DFT results

Formula	System	Method	Remark	ΔE$_{vac}$ (adsorbate-covered minus adsorbate-free surface) [eV]
bare a-InGaZnO$_{4}$	intact adsorbed TiCl4, coverage 0.86 per nm²	r2SCAN on r2SCAN+rVV10 geometries	one small patch, and a learned potential made the glass	0.25
amorphous Al2O3 with 7.2 OH per nm²	reacted AlMe3 (split into C2H6Al (on O) and CH3 (on Al)), coverage 0.90 per nm²	r2SCAN on r2SCAN+rVV10 geometries	one small patch, and a learned potential made the glass; the surface is metastable, as it has a lower form; other products may be lower	0.25
Si(100)-(2×1), with one OH and one H on each dimer, and every OH on the same side of the row	intact adsorbed HfF4, coverage 0.85 per nm²	r2SCAN on r2SCAN+rVV10 geometries	-	0.89
SiO$_{2}$ (amorphous, 4.1 surface OH per nm²)	intact adsorbed HCOOH, coverage 0.69 per nm²	r2SCAN on r2SCAN+rVV10 geometries	one small patch, and a learned potential made the glass; the surface is metastable, as it has a lower form	0.22